Computed values

crystal, space group, case, method, remark, result
CoNi3Pd2, P3m1, -, PBEsol, -, lowest ω_opt(Γ) (< 0 if imaginary) 61.34 cm-1
Rh3Ag2Sb, P-3m1, biaxially strained by -1.2% in the (0001) plane, r2SCAN, -, lowest ω_opt(Γ) (< 0 if imaginary) 82.38 cm-1
In3GaAs2Bi2, Pmm2, -, PET-OMAD-S (machine-learned potential), "metallic, and in good metals electrons carry most of the heat; the lattice part leaves out scattering by electrons, so may be too high", "lowest ω_opt(Γ) (< 0 if imaginary) 30.63 cm-1; Tr(κ_L)/3 at 300 K 2.893 W/mK; isotopically pure lattice thermal conductivity κ_pure at 300 K, averaged over x, y and z 2.895 W/mK"
Ga3AlBN5, R3m, -, r2SCAN, -, lowest ω_opt(Γ) (< 0 if imaginary) 92.08 cm-1